First-principles data

Q: What does r²SCAN give for wurtzite ZnO alloyed with Ca at 50% of the cation sites (fully relaxed Zn₂₄Ca₂₄O₄₈ supercell, one special quasi-random structure) (remark: not checked against measurements)?
A: The electromechanical coupling kt² is 33.0 %.

Task: estimate the r²SCAN result for Sr-Hf co-doped wurtzite GaN with 8.33% Sr and 8.33% Hf on the cation sites (fully relaxed Ga₄₀Sr₄Hf₄N₄₈ supercell, one special quasi-random structure) (remark: not checked against measurements).
Answer: electromechanical coupling kt² 2.2 %